Simulation summary

When an O atom (of a hydroxyl; neighbours Zn at 2.13 Å (which has 4 O), In at 2.20 Å (6 O), In at 2.20 Å (5 O); H at 0.980 Å; 0.98 Å from the defect) at an O vacancy holding two H (charge +2; as one H on metal and a hydroxyl; the missing O was bonded to 2 In and 1 Ga; nearest metals Ga at 1.9 Å, In at 2.0 Å, In at 2.3 Å, Ga at 3.3 Å and Zn at 3.6 Å) in InGaZnO4 (amorphous, quench rate = 3 K/ps) is calculated with r2SCAN (remark: not checked against measurements; a learned potential made the glass; without the cell's charged background, about 0.2 eV higher per unit of positive charge; with the core hole its sign may differ), the O 1s XPS binding energy shift (initial-state approximation) referenced to the mean of all O sites in the defect-free film is 1.38 eV and the defect-induced initial-state shift in the O 1s binding energy of the same atom is 1.84 eV.